First-principles data

ZnHg4SSe4 (Imm2), on the lattice of ZnCd4SSe4 by HSE06 hybrid DFT => calculated smallest valence-to-conduction band gap at the same k-point 0.274 eV